Simulation summary

HfNi4Al3 [R-3m] by DFT-r2SCAN => formation energy per atom -0.6 eV atom⁻¹